SnSe2 (tin diselenide) [R-3m, no. 166] by HISS+SOC -> computed smallest direct gap 1.310 eV; vs experiment: SnSe2 (CdI2 type, P-3m1): smallest direct gap 1.62 eV (single crystal, 300 K, forbidden direct transitions, optical absorption edge)
YCuSnSe2S [Cc, no. 9], +2.4% (100) biaxial strain, out-of-plane dimension fixed by r2SCAN+rVV10 -> energy relative to the unstrained cell 8.594 meV/atom, mean in-plane stress, positive in tension 2.310 GPa
W3TiSe4Te4 [Pmm2, no. 25] by r2SCAN+rVV10 -> formation energy -0.46 eV/atom
niobium platinum germanide NbPtGe [P21/m, no. 11] by DFT-HSE06 -> density of states within about 0.2 eV of the Fermi level 0.320 states/eV per atom